DFT results

1. trifluorosilanol (C222<sub>1</sub>, #20): r²SCAN magnetic moment 0.00 μB per atom